Computed values

According to r²SCAN, Ni7B (Pnma) has a volume of 9.9 Å³ per atom.
According to r²SCAN+rVV10, Zn3NiS5 (Cmc21) has an energy of formation of -0.73 eV per atom.
At the r²SCAN level, CsK2Mg4Ga4(NO)F24·H2O (P1) shows a volume of 13.6 Å³ per atom.
According to r²SCANh, CrWO4 (C2/m) has a net moment of 0.00 μB per atom.
At the r²SCAN level, BaAg2MnO6 (P21/m) shows a calculated band gap of 0.84 eV.
At the r²SCAN level, Au2Sn (C2/m) (NM calculation) shows a volume of 21.4 Å³ per atom.
At the r²SCAN level, CuSc3O6 (Ibca) shows a net moment of 0.00 μB per atom.
At the r²SCAN level, ZnSiO3 (R3c) shows a density of 5.61 g/cm³, an energy above competing phases of 225 meV/atom and a cohesive energy of 5.20 eV/atom. Experiment gives ZnSiO3 (amorphous) a density of 3.86 g/cm³ (glass).
At the HSE level, Ba3Cd2Sc2P2O5 (I4/mmm) shows a calculated least direct gap of 2.17 eV.
At the HSE level, B2S3 (P1) shows a calculated band gap of 3.77 eV. When B2S3 (phase not stated) is measured, the band gap is 3.7 eV.
At the r²SCAN level, Mn6RuSn (P4/m) shows an energy of formation of -0.08 eV per atom.
At the r²SCAN+rVV10 level, Bi2ZnZrO6 (R3) shows a net moment of 0.00 μB per atom.